DFT results

- alpha-quartz silicon dioxide in P3$_{2}$21, defect pair of a magnesium dopant on a silicon site and interstitial hydrogen, charge 0, spin 1/2, about C1 symmetry, nucleus: O with 1 Si at 1.62 Å and 1 Mg at 1.87 Å, 2.61 Å from the atom with the most spin: DD-PBE0 on HSE06 geometries ¹⁷O hyperfine coupling (A$_{xx}$ + A$_{yy}$ + A$_{zz}$)/3 -51.8 MHz, anisotropic part b of the ¹⁷O hyperfine interaction (A∥ = a$_{iso}$ + 2b) -74.8 MHz, ¹⁷O C$_{Q}$ -7.59 MHz, atomic spin population (Voronoi partitioning) 0.465 electrons